a-InGaZnO₄ model prepared by cooling at 270 K/ps, O atom (bonded to 1 In, 1 Ga and 2 Zn; 3.40 Å from the defect) at an O vacancy (charge +2; the missing O was bonded to 1 Ga and 2 Zn; nearest metals Ga at 2.0 Å, Ga at 3.0 Å, Zn at 3.0 Å, Zn at 3.0 Å and Ga at 3.1 Å) | r2SCAN (remark: not checked against measurements; a learned potential made the glass; includes a lasting rearrangement of the glass; without the cell's charged background, about 0.2 eV higher per unit of positive charge; with the core hole its sign may differ) | initial-state chemical shift of the O 1s binding energy from its mean in the defect-free film -0.06 eV | initial-state ΔBE(O 1s) vs. the same atom without the defect 0.08 eV
amorphous oxide with a metal composition of In:Ga:Zn = 1:4:1, O atom (of a hydroxyl; neighbours Ga at 1.94 Å (which has 4 O), Zn at 2.04 Å (4 O); H at 0.970 Å; 0.97 Å from the defect) at interstitial H (charge +1; as a hydroxyl; nearest metals Ga at 2.5 Å, Zn at 2.5 Å, In at 3.0 Å, Ga at 3.4 Å and In at 3.4 Å) | r2SCAN (remark: not checked against measurements; a learned potential made the glass; without the cell's charged background, about 0.2 eV higher per unit of positive charge; with the core hole its sign may differ) | initial-state chemical shift of the O 1s binding energy from its mean in the defect-free film 1.17 eV | initial-state ΔBE(O 1s) vs. the same atom without the defect 1.48 eV
amorphous oxide with a metal composition of In:Ga:Zn = 10:1:1, O atom (bonded to 4 In; 3.45 Å from the defect) at an O vacancy (charge +2; the missing O was bonded to 4 In; nearest metals In at 2.1 Å, In at 2.3 Å, In at 2.7 Å, In at 2.9 Å and In at 3.2 Å) | r2SCAN (remark: not checked against measurements; a learned potential made the glass; without the cell's charged background, about 0.2 eV higher per unit of positive charge; with the core hole its sign may differ) | initial-state chemical shift of the O 1s binding energy from its mean in the defect-free film 0.08 eV | initial-state ΔBE(O 1s) vs. the same atom without the defect -0.19 eV
amorphous Ga₂O₃, O atom (bonded to 3 Ga; 2.42 Å from the defect) at an O vacancy holding one H (charge -1; as H on metal; the missing O was bonded to 3 Ga; nearest metals Ga at 1.7 Å, Ga at 1.8 Å, Ga at 2.5 Å, Ga at 3.0 Å and Ga at 3.7 Å) | r2SCAN (remark: not checked against measurements; a learned potential made the glass; metals trap two of the electrons, and in HSE06 such forms are almost never as stable as charge +1; without the cell's charged background, about 0.2 eV higher per unit of positive charge; with the core hole its sign may differ) | initial-state chemical shift of the O 1s binding energy from its mean in the defect-free film 0.03 eV | initial-state ΔBE(O 1s) vs. the same atom without the defect 0.00 eV
amorphous oxide with a metal composition of In:Ga:Zn = 3:1:1, O atom (bonded to 4 In; 3.34 Å from the defect) at interstitial H (charge -1; as a hydroxyl; nearest metals In at 2.7 Å, In at 2.7 Å, In at 2.9 Å, In at 3.0 Å and Ga at 3.0 Å) | r2SCAN (remark: not checked against measurements; a learned potential made the glass; metals trap two of the electrons, and in HSE06 such forms are almost never as stable as charge +1; without the cell's charged background, about 0.2 eV higher per unit of positive charge; with the core hole its sign may differ) | initial-state chemical shift of the O 1s binding energy from its mean in the defect-free film -0.01 eV | initial-state ΔBE(O 1s) vs. the same atom without the defect 0.04 eV
amorphous oxide with a metal composition of In:Ga:Zn = 2:2:1, O atom (of a hydroxyl; neighbours Ga at 1.86 Å (which has 4 O), In at 2.09 Å (6 O); H at 1.034 Å; 1.03 Å from the defect) at interstitial H (charge +1; as a hydroxyl; nearest metals Ga at 2.5 Å, Ga at 2.5 Å, In at 2.6 Å, Ga at 2.7 Å and In at 3.1 Å) | r2SCAN (remark: not checked against measurements; a learned potential made the glass; without the cell's charged background, about 0.2 eV higher per unit of positive charge; with the core hole its sign may differ) | initial-state chemical shift of the O 1s binding energy from its mean in the defect-free film 0.42 eV | initial-state ΔBE(O 1s) vs. the same atom without the defect 0.21 eV
amorphous In-Ga-Zn oxide (In:Ga:Zn = 4:1:1), O atom (bonded to 3 In and 1 Zn; 3.05 Å from the defect) at an O vacancy holding one H (charge -1; as H on metal; the missing O was bonded to 3 In and 1 Ga; nearest metals In at 1.6 Å, In at 1.7 Å, In at 2.5 Å, In at 3.3 Å and In at 3.4 Å) | r2SCAN (remark: not checked against measurements; a learned potential made the glass; it may ionize in a larger cell; metals trap two of the electrons, and in HSE06 such forms are almost never as stable as charge +1; without the cell's charged background, about 0.2 eV higher per unit of positive charge; with the core hole its sign may differ) | initial-state chemical shift of the O 1s binding energy from its mean in the defect-free film -0.17 eV | initial-state ΔBE(O 1s) vs. the same atom without the defect -0.32 eV
amorphous In-Zn oxide (In:Zn = 1:3), O atom (bonded to 1 In and 3 Zn; 3.79 Å from the defect) at an O vacancy (charge +2; the missing O was bonded to 2 In and 2 Zn; nearest metals In at 1.6 Å, Zn at 2.8 Å, In at 2.8 Å, Zn at 3.2 Å and Zn at 3.2 Å) | r2SCAN (remark: not checked against measurements; a learned potential made the glass; includes a lasting rearrangement of the glass; without the cell's charged background, about 0.2 eV higher per unit of positive charge; with the core hole its sign may differ) | initial-state chemical shift of the O 1s binding energy from its mean in the defect-free film 0.26 eV | initial-state ΔBE(O 1s) vs. the same atom without the defect 0.19 eV
a-In-Ga-O (cation ratio In:Ga = 1:5), O atom (bonded to 2 In and 2 Ga; 3.19 Å from the defect) at an O vacancy (charge 0; the missing O was bonded to 3 Ga; nearest metals Ga at 1.4 Å, Ga at 1.5 Å, Ga at 2.3 Å, Ga at 2.7 Å and Ga at 3.4 Å) | r2SCAN (remark: not checked against measurements; a learned potential made the glass; includes a lasting rearrangement of the glass; with the core hole its sign may differ) | initial-state chemical shift of the O 1s binding energy from its mean in the defect-free film 0.11 eV | initial-state ΔBE(O 1s) vs. the same atom without the defect 0.02 eV
amorphous oxide with a metal composition of In:Ga:Zn = 5:1:3, O atom (bonded to 3 In; 2.97 Å from the defect) at an O vacancy holding one H (charge +1; as H on metal; the missing O was bonded to 3 In and 1 Zn; nearest metals Zn at 1.8 Å, In at 2.2 Å, In at 2.3 Å, In at 2.5 Å and In at 3.6 Å) | r2SCAN (remark: not checked against measurements; a learned potential made the glass; without the cell's charged background, about 0.2 eV higher per unit of positive charge; with the core hole its sign may differ) | initial-state chemical shift of the O 1s binding energy from its mean in the defect-free film -0.25 eV | initial-state ΔBE(O 1s) vs. the same atom without the defect 0.15 eV
amorphous oxide with a metal composition of In:Ga:Zn = 4:2:3, O atom (bonded to 2 In and 1 Ga; 2.77 Å from the defect) at an O vacancy (charge +2; the missing O was bonded to 3 In; nearest metals In at 2.3 Å, In at 2.4 Å, In at 2.7 Å, Ga at 3.0 Å and Zn at 3.1 Å) | r2SCAN (remark: not checked against measurements; a learned potential made the glass; includes a lasting rearrangement of the glass; without the cell's charged background, about 0.2 eV higher per unit of positive charge; with the core hole its sign may differ) | initial-state chemical shift of the O 1s binding energy from its mean in the defect-free film -0.09 eV | initial-state ΔBE(O 1s) vs. the same atom without the defect 0.31 eV
a-In-Ga-O (cation ratio In:Ga = 1:1), O atom (bonded to 2 In and 2 Ga; 2.82 Å from the defect) at an O vacancy holding one H (charge +1; as H on metal; the missing O was bonded to 3 In; nearest metals In at 2.0 Å, In at 2.2 Å, In at 2.5 Å, Ga at 3.4 Å and In at 3.4 Å) | r2SCAN (remark: not checked against measurements; a learned potential made the glass; without the cell's charged background, about 0.2 eV higher per unit of positive charge; with the core hole its sign may differ) | initial-state chemical shift of the O 1s binding energy from its mean in the defect-free film 0.98 eV | initial-state ΔBE(O 1s) vs. the same atom without the defect 0.22 eV
amorphous oxide with a metal composition of In:Ga:Zn = 1:2:1, O atom (bonded to 1 In, 2 Ga and 1 Zn; 2.81 Å from the defect) at interstitial H (charge -1; as H on metal; nearest metals Zn at 1.6 Å, In at 1.9 Å, Ga at 2.8 Å, In at 2.9 Å and In at 2.9 Å) | r2SCAN (remark: not checked against measurements; a learned potential made the glass; usually not the lowest form at this charge; without the cell's charged background, about 0.2 eV higher per unit of positive charge; with the core hole its sign may differ) | initial-state chemical shift of the O 1s binding energy from its mean in the defect-free film -0.06 eV | initial-state ΔBE(O 1s) vs. the same atom without the defect -0.13 eV
amorphous In-Ga-Zn oxide (In:Ga:Zn = 3:1:2), O atom (bonded to 1 In and 3 Zn; 3.82 Å from the defect) at interstitial H (charge +1; as a hydroxyl; nearest metals Zn at 2.2 Å, Ga at 2.5 Å, In at 2.6 Å, In at 2.9 Å and In at 2.9 Å) | r2SCAN (remark: not checked against measurements; a learned potential made the glass; without the cell's charged background, about 0.2 eV higher per unit of positive charge; with the core hole its sign may differ) | initial-state chemical shift of the O 1s binding energy from its mean in the defect-free film 0.02 eV | initial-state ΔBE(O 1s) vs. the same atom without the defect 0.12 eV
amorphous In-Ga-Zn oxide (In:Ga:Zn = 1:1:2), O atom (bonded to 2 In and 1 Ga; 3.38 Å from the defect) at an O vacancy holding one H (charge +1; as H on metal; the missing O was bonded to 2 In and 2 Zn; nearest metals Zn at 1.9 Å, In at 2.1 Å, In at 2.5 Å, Zn at 3.0 Å and Ga at 3.4 Å) | r2SCAN (remark: not checked against measurements; a learned potential made the glass; without the cell's charged background, about 0.2 eV higher per unit of positive charge; with the core hole its sign may differ) | initial-state chemical shift of the O 1s binding energy from its mean in the defect-free film 0.36 eV | initial-state ΔBE(O 1s) vs. the same atom without the defect 0.18 eV
amorphous oxide with a metal composition of In:Ga:Zn = 2:1:1, O atom (bonded to 2 Ga and 1 Zn; 3.63 Å from the defect) at interstitial H (charge -1; as a hydroxyl; nearest metals In at 2.6 Å, In at 2.6 Å, Ga at 2.6 Å, In at 3.0 Å and In at 3.1 Å) | r2SCAN (remark: not checked against measurements; a learned potential made the glass; it may ionize in a larger cell; metals trap two of the electrons, and in HSE06 such forms are almost never as stable as charge +1; includes a lasting rearrangement of the glass; without the cell's charged background, about 0.2 eV higher per unit of positive charge; with the core hole its sign may differ) | initial-state chemical shift of the O 1s binding energy from its mean in the defect-free film -0.01 eV | initial-state ΔBE(O 1s) vs. the same atom without the defect -0.09 eV
amorphous In₂O₃, O atom (bonded to 4 In; 2.79 Å from the defect) at interstitial H (charge -1; as a hydroxyl; nearest metals In at 2.6 Å, In at 2.7 Å, In at 3.0 Å, In at 3.1 Å and In at 3.2 Å) | r2SCAN (remark: not checked against measurements; a learned potential made the glass; it may ionize in a larger cell; metals trap two of the electrons, and in HSE06 such forms are almost never as stable as charge +1; includes a lasting rearrangement of the glass; without the cell's charged background, about 0.2 eV higher per unit of positive charge; with the core hole its sign may differ) | initial-state chemical shift of the O 1s binding energy from its mean in the defect-free film 0.34 eV | initial-state ΔBE(O 1s) vs. the same atom without the defect -0.11 eV
a-In-Zn-O (cation ratio In:Zn = 1:1), O atom (bonded to 3 In; 3.43 Å from the defect) at an O vacancy holding one H (charge +1; as H on metal; the missing O was bonded to 4 In; nearest metals In at 2.1 Å, In at 2.2 Å, In at 2.8 Å, Zn at 3.2 Å and In at 3.2 Å) | r2SCAN (remark: not checked against measurements; a learned potential made the glass; includes a lasting rearrangement of the glass; without the cell's charged background, about 0.2 eV higher per unit of positive charge; with the core hole its sign may differ) | initial-state chemical shift of the O 1s binding energy from its mean in the defect-free film -0.30 eV | initial-state ΔBE(O 1s) vs. the same atom without the defect -0.25 eV
a-In-Ga-O (cation ratio In:Ga = 3:1), O atom (bonded to 3 In; to 4 In without the defect; 2.83 Å from the defect) at an O vacancy holding two H (charge +2; as one H on metal and a hydroxyl; the missing O was bonded to 1 In and 2 Ga; nearest metals In at 1.8 Å, Ga at 1.8 Å, Ga at 2.7 Å, Ga at 2.9 Å and Ga at 3.5 Å) | r2SCAN (remark: not checked against measurements; a learned potential made the glass; without the cell's charged background, about 0.2 eV higher per unit of positive charge; with the core hole its sign may differ) | initial-state chemical shift of the O 1s binding energy from its mean in the defect-free film -0.45 eV | initial-state ΔBE(O 1s) vs. the same atom without the defect -0.24 eV
amorphous oxide with a metal composition of In:Ga:Zn = 1:3:2, O atom (bonded to 3 Ga and 1 Zn; to 2 Ga and 1 Zn without the defect; 2.51 Å from the defect) at an O vacancy holding two H (charge 0; as two H on metals; the missing O was bonded to 2 Ga and 1 Zn; nearest metals Ga at 1.9 Å, Ga at 2.0 Å, Zn at 2.2 Å, Ga at 3.1 Å and Ga at 3.2 Å) | r2SCAN (remark: not checked against measurements; a learned potential made the glass; with the core hole its sign may differ) | initial-state chemical shift of the O 1s binding energy from its mean in the defect-free film -0.20 eV | initial-state ΔBE(O 1s) vs. the same atom without the defect -0.04 eV
amorphous oxide with a metal composition of In:Ga:Zn = 1:3:6, O atom (bonded to 1 In and 3 Zn; to 4 Zn without the defect; 3.83 Å from the defect) at an O vacancy holding two H (charge +2; as one H on metal and a hydroxyl; the missing O was bonded to 1 Ga and 3 Zn; nearest metals Ga at 1.8 Å, Zn at 2.1 Å, Zn at 2.3 Å, Zn at 2.8 Å and Zn at 3.3 Å) | r2SCAN (remark: not checked against measurements; a learned potential made the glass; the structure isn't a minimum in HSE06; without the cell's charged background, about 0.2 eV higher per unit of positive charge; with the core hole its sign may differ) | initial-state chemical shift of the O 1s binding energy from its mean in the defect-free film -0.05 eV | initial-state ΔBE(O 1s) vs. the same atom without the defect -0.01 eV
a-In-Ga-O (cation ratio In:Ga = 1:2), O atom (bonded to 2 In and 2 Ga; 3.89 Å from the defect) at interstitial H (charge -1; as a hydroxyl; nearest metals In at 2.6 Å, In at 2.7 Å, Ga at 2.9 Å, Ga at 3.0 Å and Ga at 3.2 Å) | r2SCAN (remark: not checked against measurements; a learned potential made the glass; metals trap two of the electrons, and in HSE06 such forms are almost never as stable as charge +1; includes a lasting rearrangement of the glass; without the cell's charged background, about 0.2 eV higher per unit of positive charge; with the core hole its sign may differ) | initial-state chemical shift of the O 1s binding energy from its mean in the defect-free film -0.03 eV | initial-state ΔBE(O 1s) vs. the same atom without the defect 0.11 eV
amorphous oxide with a metal composition of In:Ga:Zn = 3:2:1, O atom (bonded to 2 In and 1 Ga; 3.80 Å from the defect) at interstitial H (charge -1; as a hydroxyl; nearest metals Zn at 2.5 Å, Ga at 2.5 Å, In at 2.7 Å, In at 2.8 Å and Ga at 3.0 Å) | r2SCAN (remark: not checked against measurements; a learned potential made the glass; metals trap two of the electrons, and in HSE06 such forms are almost never as stable as charge +1; without the cell's charged background, about 0.2 eV higher per unit of positive charge; with the core hole its sign may differ) | initial-state chemical shift of the O 1s binding energy from its mean in the defect-free film -0.17 eV | initial-state ΔBE(O 1s) vs. the same atom without the defect 0.11 eV
amorphous oxide with a metal composition of In:Ga:Zn = 5:1:6, O atom (bonded to 1 Ga and 2 Zn; 2.79 Å from the defect) at an O vacancy (charge +2; the missing O was bonded to 1 In, 1 Ga and 2 Zn; nearest metals In at 2.2 Å, Zn at 2.6 Å, Zn at 2.8 Å, Ga at 2.9 Å and Zn at 3.0 Å) | r2SCAN (remark: not checked against measurements; a learned potential made the glass; the structure isn't a minimum in HSE06; without the cell's charged background, about 0.2 eV higher per unit of positive charge; with the core hole its sign may differ) | initial-state chemical shift of the O 1s binding energy from its mean in the defect-free film 0.03 eV | initial-state ΔBE(O 1s) vs. the same atom without the defect 0.24 eV